First-principles data

When the (10-10) surface of Mg2MnPd3 (P-3m1) (7.6 Å film) is calculated with r²SCAN (remark: not the ground state), the surface energy γ is 1.46 J/m2.

We ran HSE on AsCd₄ISe₂ (1 0 0) (I4̄2m, #121) (15.6 Å thin film) and found that its average nearest-neighbor distance ⟨dNN⟩ is 2.608 Å, its film thickness measured between the outermost atomic centers is 13.60 Å and its minimum interatomic distance is 2.459 Å.

When ordered Hf₀.₇₅Zr₀.₂₅MoSi (Pm, #6) is calculated with SCAN+rVV10, the average DOS within approximately ±0.4 eV of the Fermi level is 0.413 states/eV per atom.

We ran HSE on Mo₂Ti (1 1 0) (I4/mmm, #139) (11.0 Å thin film) (remark: doubtful: it includes the strain energy of another functional's geometry) and found that its surface energy γ is 2.68 J/m2.